Simulation summary

optB88-vdW//rev-vdW-DF2 predicts that MoZn7 (Fm-3m) (remark: not checked against measurements) has a Gibbs energy of formation, harmonic approximation, 200 °C of 0.002 eV atom⁻¹, a Gibbs energy of formation, harmonic approximation, 300 °C of 0.005 eV atom⁻¹ and a Gibbs energy of formation, harmonic approximation, 400 °C of 0.008 eV atom⁻¹.